Simulation summary

the reaction MoOBr3* → MoOBr2* + Br* on Mo(110) precovered with 8.9 C per nm², 1.12 nm² cell; optB88-vdW//rev-vdW-DF2 (remark: the same calculation in rev-vdW-DF2 missed its lab check on clean surfaces' barriers; the layer has a lower arrangement that the search missed; the surface itself rearranges; may include a further rebuilding of the surface; the clean surface was searched harder than the layer); ΔETS relative to the clean surface (gas-phase reference for both): 0.00 eV